First-principles data

Task: estimate the rSCAN result for the (111) surface plane of face-centered cubic gold (14.2-Å-thick slab) (remark: doubtful: it includes the strain energy of another functional's geometry).
Answer: E_surf 0.83 J/m2
In experiments on Au (fcc, Fm-3m), the mean surface energy is 1.4 J/m².

Q: What does PBE give for the (100) surface of CaLi2 [I4/mmm] (9.5 Å film) (remark: doubtful: it includes the strain energy of another functional's geometry)?
A: The E_surf is 0.51 J/m2.